Computed values

DFT-r2SCAN gives NiAl (CsCl prototype), Σ3 (112)[1$\bar{1}$0] symmetric tilt grain boundary, Zn on Al site (energetically preferred site, 0.80 nm² of boundary area per solute atom) a shortest Zn–Ni interatomic distance involving the solute of 2.46 Å, a shortest Zn–Al interatomic distance involving the solute of 2.54 Å, a Bader partial charge of the Zn impurity atom of -0.02 e and a Voronoi atomic volume of segregated Zn of 12.2 Å^3.